Computed values

Compound & Space group & System & Method & Remark & Result & observed \\
\hline
Al2As4Ga3P & #160 & - & DFT (r2SCAN) & - & harmonic average of the effective mass of holes over crystal directions 0.197 m_0 & - \\
Na3Ag3Sb2 & R-3m & - & hybrid DFT (HSE06) & - & calculated bandgap energy 0.7 eV & - \\
InLaSe2 & #4 & - & DFT (r2SCAN) & - & average distance from the In site to its 7 nearest neighbors 3.095 Å & - \\
Ba2LuO6P & #225 & - & DFT (LDA) & doubtful: it includes the strain energy of another functional's geometry & formation enthalpy -3.2 eV/atom & - \\
Zr4SiSn & I422 & - & DFT-PBEsol & - & formation enthalpy -0.6 eV/atom & - \\
B2STa3 & #194 & - & WC & - & electronic DOS in a window of about ±0.4 eV centered on the Fermi energy 0.333 states/eV per atom & - \\
AlInIr6V4 & #139 & - & PET-OMat-S (machine-learned potential) & - & bulk elastic modulus 230 GPa & - \\
AlBa2In3O8 & #143 & - & TASK & - & harmonic average of the effective mass of holes over crystal directions 1.126 m_0 & - \\
zircon-type CaCrO4 & - & - & DFT (LDA) & doubtful: it includes the strain energy of another functional's geometry & formation enthalpy -2.9 eV/atom & formation enthalpy -1379 kJ/mol (298.15 K) \\
Ta3TiW2 & #35 & - & DFT (r2SCAN) & - & electronic DOS in a window of about ±0.2 eV centered on the Fermi energy 1.098 states/eV per atom; orientationally averaged unscreened plasma frequency 5.797 eV; directionally averaged resistivity–mean free path product 7.200 10⁻¹⁶ Ω m² & - \\
CdSSe2Sn3Te & #38 & - & DFT (r2SCAN) & - & electronic DOS in a window of about ±0.2 eV centered on the Fermi energy 0.081 states/eV per atom & - \\
2H-CuO2Y & #194 & P = 2.5 GPa & DFT (r2SCAN) & - & frequency of the lowest Γ-point optical mode (negative values denote imaginary frequencies) 32.63 cm-1; lattice thermal conductivity at 300 K, averaged over x, y and z 18.26 W m⁻¹ K⁻¹; phonon thermal conductivity perpendicular to the c-axis at 300 K 17.34 W m⁻¹ K⁻¹; lattice thermal conductivity in the c direction at 300 K 20.10 W m⁻¹ K⁻¹; isotropic average of the lattice thermal conductivity tensor at 300 K in the absence of isotopic disorder 18.51 W m⁻¹ K⁻¹ & - \\
AlO6WY & #149 & - & AK13 & - & average electronic part of the relative permittivity 4.002; directionally averaged long-wavelength refractive index 2.001; birefringence n_∥ − n_⊥ relative to the optic axis -0.092 & - \\
Lu3Sb2Se2Y & #8 & same cell size and shape as YLu3Sb2Te2 & optPBE-vdW & - & calculated bandgap energy 0.0 eV & - \\
AgZn2 & #164 & - & DFT (r2SCAN) & - & ρ_calc 8.647 g/cm3; average nearest-neighbor distance ⟨d_NN⟩ 2.718 Å; unit cell dimension a 2.825 Å; c 6.631 Å; average distance from the Ag site to its 12 nearest neighbors 2.800 Å & - \\
Bi2LaLi3 & #164 & - & DFT-PBEsol & - & frequency of the lowest Γ-point optical mode (negative values denote imaginary frequencies) 63.55 cm-1 & - \\